film of ThOTe (001) on Ba5Sb4 (100) by r2SCAN+rVV10 → work of separation 0.483 J/m², shortest distance across 2.72 Å, interface dipole 0.523 eV
film of WN (0001) on monoclinic HfZrO4 (102) [ferroelectric hafnia (210)] by r2SCAN+rVV10 (remark: this method failed a lab check: work of separation) → work of separation 2.30 J/m²
film of InGaAs2 (112) [zincblende (110)] on monoclinic Al2O3 (100), fit 2 by r2SCAN+rVV10 → work of separation 0.306 J/m², shortest distance across 3.02 Å, interface dipole -0.391 eV
film of Li2AgSb (110) on LaGaO3 (100) by r2SCAN+rVV10 → work of separation 1.16 J/m², shortest distance across 1.81 Å, interface dipole -0.223 eV
film of rhombohedral Ga2O3 (01-12) on GaP (110) by r2SCAN+rVV10 → work of separation 0.987 J/m², shortest distance across 1.67 Å, interface dipole -1.01 eV
P63/mmc Ti3AlC2(0001) on P6/mmm FeSn(0001) by r2SCAN+rVV10 → work of separation 4.41 J/m², shortest distance across 2.55 Å, contact potential 0.0460 eV
Im-3m V(100) on Cmcm ZrSi2(021) by r2SCAN+rVV10 → work of separation 4.02 J/m², shortest distance across 2.31 Å, contact potential -1.13 eV
film of SrCl2 (110) on RbErS2 (10-14) by r2SCAN+rVV10 → work of separation 0.425 J/m², shortest distance across 2.89 Å, interface dipole -0.0102 eV